{"formula": "fluorinated w-ZnO(10-10), 11.9 F nm⁻²", "case": "surface Zn atom (bonded to 2 O and 2 F, and to Cl of the adsorbate; 2.6 Å below the adsorbate-free surface's top heavy atom) beside reacted TiCl4 (split into Cl3Ti (on F, O and Zn) and Cl (on Zn)), adsorption density 0.75 nm⁻²", "xc": "PBEsol ΔSCF on r2SCAN+rVV10 geometries", "remark": "its lab check passed, but had no case like this; the surface is metastable, as it has a lower form; other products may be lower", "Zn 2p3/2 chemical shift referenced to the substrate's own Zn 2p3/2 line [eV]": 0.71}